* Si-N cleavage reaction in the SiN_x wet etch by aqueous H3PO4 (model cluster Si(NHSiH3)2(NH2)-NH2), 3 additional explicit H₂O, etchant at 1 mol L⁻¹, associative reaction path: ωB97M-V/SMD//B3LYP-D4 (remark: this method missed its lab check) electronic energy of the first intermediate relative to the separated reactants (adduct) -118.3 kJ/mol, electronic energy of the second transition state relative to the separated reactants (2 H transfers) -96.9 kJ/mol, electronic energy of the second intermediate relative to the separated reactants (adduct) -139.1 kJ/mol, electronic energy of the third transition state relative to the separated reactants (Si-N breaks) -110.9 kJ/mol
* aqueous H3PO4 etch reaction that breaks the In-O bond of [In(OH)3-OSi(OH)3]⁻ (In-silicate model cluster), 3 additional explicit water molecules, 1 M etchant, pathway in which the metal first binds the incoming group: ωB97M-V/SMD//B3LYP-D4 (remark: this method missed its lab check; a structure keeps a stray imaginary mode; includes the metal's uptake of water; the metal may hold too few waters; forms with a further bridge, which can be much lower, were left out) electronic energy of the first intermediate relative to the separated reactants (with the bond whole and a new group other than water on the metal) -163.9 kJ/mol